Calculations on Sc5SiSe5 (C2/m) with r²SCAN yield a shear modulus of elasticity of 50 GPa and a Young's modulus of 123 GPa. With r²SCAN, we obtain for alpha-Sr2CrO4 (I4/mmm) a shear modulus of elasticity of 84 GPa and a Young's modulus of 212 GPa. With r²SCAN, we obtain for monoclinic praseodymium dititanate (Pr2Ti2O7) (P21) a shear modulus of elasticity of 76 GPa and a Young's modulus of 197 GPa. With r²SCAN, we obtain for tetragonal Ni2Sr5Sb (I4/mcm) a shear modulus of elasticity of 15 GPa and a Young's modulus of 38 GPa. With GGA-PBEsol, we obtain for orthorhombic Nb2Sc5C7 (Cmmm) a shear modulus of elasticity of 80 GPa and a Young's modulus of 205 GPa. With r²SCAN+U, we obtain for orthorhombic Cu2Ca3O5 (Immm) a shear modulus of elasticity of 71 GPa and a Young's modulus of 180 GPa. Calculations on double perovskite CoSr2TeO6 with r²SCAN+U yield a shear modulus of elasticity of 57 GPa and a Young's modulus of 151 GPa. With r²SCAN+rVV10, we obtain for monoclinic In2Ag2Te3Se (C2) a shear modulus of elasticity of 13 GPa and a Young's modulus of 37 GPa.